DFT results

YClF₂ [Cmcm] / HSE06+D3 / formation energy: -3.75 eV per atom